Calculated properties

HISS predicts that a Bi atom occupying a Hf lattice site in monoclinic HfO2 (N↑ − N↓ equivalent to 1 μB at q = 0 and 0 μB at q = -1) (remark: one charge is never the lowest (negative U); such values missed their lab check) has an Eem for electron capture at q = 0 (vertical, if radiative) of 3.05 eV and a vertical optical ionization energy, electron to the conduction band, initial charge state -1 of 5.14 eV.
DD-r2SCAN gives Mn on Si's site in 4H-SiC (space group P63mc) (on the hexagonal site of Si, net spin 4 μB at charge -1 and 5 μB at charge -2) (remark: such values missed their lab check) an Eem for electron capture at q = -1 (vertical, if radiative) of 0.90 eV, a vertical optical ionization energy, electron to the conduction band, initial charge state -2 of 1.60 eV, a vertical luminescence energy for valence-band hole capture, initial defect charge -2 of 1.90 eV and a vertical valence-band-to-defect transition energy, initial charge -1 of 2.60 eV.
DFT (r2SCAN) predicts that an As atom occupying a N lattice site in beta-Si3N4 (space group P63/m) (3-coordinate N site, mean N–Si bond length 1.73 Å, spin-only moments 0 μB (charge +2) and 1 μB (charge +1)) (remark: one charge is never the lowest (negative U); such energies were too low in their lab check) has an Eem for electron capture at q = +2 (vertical, if radiative) of 2.24 eV and a vertical valence-band-to-defect transition energy, initial charge +2 of 2.75 eV.
DD-r2SCAN predicts that a Fe atom occupying a Si lattice site in zinc blende Si0.5Ge0.5 (space group F-43m) (ordered compound, not a random alloy, M_tot(q = 0) = 4 μB, M_tot(q = -1) = 5 μB) (remark: the spin is unsure; such values missed their lab check) has an Eem for electron capture at q = 0 (vertical, if radiative) of 0.82 eV, a vertical optical ionization energy, electron to the conduction band, initial charge state -1 of 0.90 eV, a vertical luminescence energy for valence-band hole capture, initial defect charge -1 of 0.20 eV and a vertical valence-band-to-defect transition energy, initial charge 0 of 0.27 eV.
DFT (r2SCAN) predicts that a Re atom occupying a Si lattice site in quartz (SiO2) (space group P3221) (N↑ − N↓ equivalent to 2 μB at q = +1 and 1 μB at q = 0) (remark: such energies were too low in their lab check) has an Eem for electron capture at q = +1 (vertical, if radiative) of 2.01 eV, a vertical optical ionization energy, electron to the conduction band, initial charge state 0 of 4.82 eV, a vertical luminescence energy for valence-band hole capture, initial defect charge 0 of 1.79 eV and a vertical valence-band-to-defect transition energy, initial charge +1 of 4.60 eV.
DD-r2SCAN gives Mn on Ga's site in zinc-blende GaAs (space group F-43m) (net spin 4 μB at charge 0 and 5 μB at charge -1) (remark: depends on the cell's size; such values missed their lab check) an Eem for electron capture at q = 0 (vertical, if radiative) of 1.10 eV, a vertical optical ionization energy, electron to the conduction band, initial charge state -1 of 1.19 eV, a vertical luminescence energy for valence-band hole capture, initial defect charge -1 of 0.16 eV and a vertical valence-band-to-defect transition energy, initial charge 0 of 0.25 eV.
hybrid DFT (HSE06) predicts that a Cr atom occupying a Ga lattice site in beta-Ga2O3 (space group C2/m) (6-coordinate Ga site, mean Ga–O bond length 2.00 Å, spin-only moments 2 μB (charge +1) and 3 μB (charge 0)) (remark: the host also self-traps holes; such energies were too low in their lab check) has a vertical luminescence energy for valence-band hole capture, initial defect charge 0 of 0.29 eV and a vertical valence-band-to-defect transition energy, initial charge +1 of 2.18 eV.
HISS predicts that the Be interstitial in Si-I (N↑ − N↓ equivalent to 0 μB at q = +2 and 1 μB at q = +1) (remark: such values missed their lab check) has an Eem for electron capture at q = +2 (vertical, if radiative) of 0.78 eV, a vertical optical ionization energy, electron to the conduction band, initial charge state +1 of 0.94 eV, a vertical luminescence energy for valence-band hole capture, initial defect charge +1 of 0.47 eV and a vertical valence-band-to-defect transition energy, initial charge +2 of 0.63 eV.
DD-r2SCAN predicts that a Re atom occupying a Zr lattice site in monoclinic ZrO2 (space group P21/c) (net magnetization 2 μB (q = -1), 1 μB (q = -2), metastable geometry for q = -1) (remark: one charge is never the lowest (negative U); the spin is unsure; the host also self-traps holes; such values missed their lab check) has a vertical luminescence energy for valence-band hole capture, initial defect charge -2 of 4.24 eV.
HISS gives a Be atom occupying an Al lattice site paired with an Al monovacancy in wurtzite AlN (net magnetization 1 μB (q = +1), 0 μB (q = 0), metastable geometry for q = 0) (remark: the same atoms are lower as another defect; such values missed their lab check) an Eem for electron capture at q = +1 (vertical, if radiative) of 3.62 eV, a vertical optical ionization energy, electron to the conduction band, initial charge state 0 of 5.45 eV, a vertical luminescence energy for valence-band hole capture, initial defect charge 0 of 1.17 eV and a vertical valence-band-to-defect transition energy, initial charge +1 of 3.00 eV.
hybrid DFT (HSE06) gives substitutional Ru in diamond (C) (N↑ − N↓ equivalent to 0 μB at q = 0 and 1 μB at q = -1) (remark: such energies were too low in their lab check) an Eem for electron capture at q = 0 (vertical, if radiative) of 0.11 eV, a vertical optical ionization energy, electron to the conduction band, initial charge state -1 of 0.74 eV, a vertical luminescence energy for valence-band hole capture, initial defect charge -1 of 4.56 eV and a vertical valence-band-to-defect transition energy, initial charge 0 of 5.18 eV.
HISS gives a Tc atom occupying a Ga lattice site in hexagonal GaN (N↑ − N↓ equivalent to 2 μB at q = +2 and 1 μB at q = +1) (remark: such values missed their lab check) an Eem for electron capture at q = +2 (vertical, if radiative) of 1.78 eV, a vertical optical ionization energy, electron to the conduction band, initial charge state +1 of 2.98 eV, a vertical luminescence energy for valence-band hole capture, initial defect charge +1 of 1.08 eV and a vertical valence-band-to-defect transition energy, initial charge +2 of 2.27 eV.